Calculated properties

With r²SCAN, we obtain for the (010) monoclinic Co₄SiGe₃ surface in Cm (9.1 Å thick film) a density of states within about 0.2 eV of the Fermi level of 0.688 states/eV per atom. Calculations on a thin film exposing the (0001) face of HfSn₂ (approx. thickness 13 Å, In instead of the outermost Sn) with r²SCAN yield a density of states within about 0.2 eV of the Fermi level of 0.585 states/eV per atom. With GGA-PBE, we obtain for the (112̄0) hexagonal TaNbC₂ surface in P6̄m2 (9.2 Å thick film) a density of states within about 0.2 eV of the Fermi level of 0.349 states/eV per atom. With DFT-LDA, we obtain for monoclinic FeVSi₂ in P2₁ a density of states within about 0.2 eV of the Fermi level of 0.819 states/eV per atom. Calculations on a thin film exposing the (101̄0) face of Ta₂C (approx. thickness 8 Å, W instead of the outermost Ta) with WC yield a density of states within about 0.2 eV of the Fermi level of 0.644 states/eV per atom. Calculations on the (110) anatase IrO₂ surface in I4₁/amd (4.1 Å thick film) with GGA-PBEsol yield a density of states within about 0.2 eV of the Fermi level of 0.933 states/eV per atom. With GGA-PBEsol, we obtain for hexagonal Co₃Ge₂ in P6̄m2 a density of states within about 0.2 eV of the Fermi level of 0.939 states/eV per atom, a spin polarisation near the Fermi level of -30.95 % and a largest spin moment on one atom of 0.780 μB. Calculations on the (110) cubic TaNbTc₂ surface in Fm3̄m (9.0 Å thick film) with LDA (VWN) yield a density of states within about 0.2 eV of the Fermi level of 0.837 states/eV per atom. Calculations on the (100) tetragonal SrPdZnSi₂ surface in I4̄m2 (6.4 Å thick film) with GGA-PBE yield a density of states within about 0.2 eV of the Fermi level of 0.404 states/eV per atom. Calculations on the (001) orthorhombic Ir₂Pd₃ surface in Immm (20.3 Å thick film) with GGA-PBEsol yield a density of states within about 0.2 eV of the Fermi level of 1.449 states/eV per atom. Calculations on a sheet of YMoSe3 in P3m1 (1 layer) with PBE+rVV10L yield a density of states within about 0.2 eV of the Fermi level of 0.456 states/eV per atom, a spin polarisation near the Fermi level of 11.92 % and a largest spin moment on one atom of 1.039 μB. Calculations on the (010) surface of Pt2GeSi in Pmc21 (6.0 Å film) with GGA-PBEsol yield a density of states within about 0.2 eV of the Fermi level of 0.573 states/eV per atom. With GGA-PBEsol, we obtain for the (001) surface of Hf2Au in I4/mmm (17.3 Å film) a density of states within about 0.2 eV of the Fermi level of 1.084 states/eV per atom. With GGA-PBEsol, we obtain for the (311) fcc Rh surface (17.1 Å thick film) a density of states within about 0.2 eV of the Fermi level of 1.462 states/eV per atom. With r²SCAN, we obtain for orthorhombic W₂Mo in Fmmm a density of states within about 0.2 eV of the Fermi level of 0.456 states/eV per atom and a mean Fermi velocity of 7.765 10⁵ m/s. Calculations on the (101̄0) hexagonal WC surface in P6₃mc (10.8 Å thick film) with GGA-PBE yield a density of states within about 0.2 eV of the Fermi level of 0.358 states/eV per atom. With BLYP, we obtain for the (010) orthorhombic Pt₃Au₂Ag surface in Amm2 (5.5 Å thick film) a density of states within about 0.2 eV of the Fermi level of 0.749 states/eV per atom. Calculations on a thin film exposing the (100) face of TiZr (film thickness ca. 8 Å, Miller–Bravais indices {11-20} in the hexagonal parent, Ga substitution at the outermost Ti positions) with RPBE yield a density of states within about 0.2 eV of the Fermi level of 1.350 states/eV per atom, a spin polarisation near the Fermi level of -0.40 % and a largest spin moment on one atom of 0.338 μB. With GGA-PBEsol, we obtain for the (110) gamma-TiAl surface in P4/mmm (7.9 Å thick film) a density of states within about 0.2 eV of the Fermi level of 1.073 states/eV per atom. With r2SCAN+D3(BJ), we obtain for the (100) surface of Sr2Pb3 in P4/mbm (16.9 Å film) a density of states within about 0.2 eV of the Fermi level of 0.532 states/eV per atom. Calculations on the (110) tetragonal V₂MnFe surface in P4/mmm (4.0 Å thick film) with BLYP (remark: doubtful) yield a density of states within about 0.2 eV of the Fermi level of 0.964 states/eV per atom, a spin polarisation near the Fermi level of -8.43 % and a largest spin moment on one atom of 1.065 μB. With PBE+D3(BJ), we obtain for the (110) orthorhombic SrAg₂ surface in Imma (6.2 Å thick film) a density of states within about 0.2 eV of the Fermi level of 0.413 states/eV per atom. Calculations on a (001) film of NbC (about 11 Å thick) with GGA-PBE yield a density of states within about 0.2 eV of the Fermi level of 0.370 states/eV per atom. Calculations on the (11-20) surface of Ru2RhCo2 in R3m (5.2 Å film) with r²SCAN yield a density of states within about 0.2 eV of the Fermi level of 1.276 states/eV per atom, a spin polarisation near the Fermi level of -1.01 % and a largest spin moment on one atom of 2.076 μB.